HSE06 predicts that Ba2ZnSnTe5 (Cmc21) has a calculated band gap with SOC of 0.00 eV.